DFT results

According to HSE06, substitutional Co–S vacancy complex, with Co at the W site, in freestanding monolayer 2H-WS₂ (remark: such sites, shapes and spins missed their lab check) has a distance from the Co atom to its nearest neighbour, S (charge +1) of 2.21 Å, a Bader charge of the Co atom (charge +1) of 0.55 e, a net spin moment (charge 0) of 1 μB, a distance from the Co atom to its nearest neighbour, S (charge 0) of 2.21 Å, a Bader charge of the Co atom (charge 0) of 0.57 e and a net spin moment (charge -1) of 0.0 μB.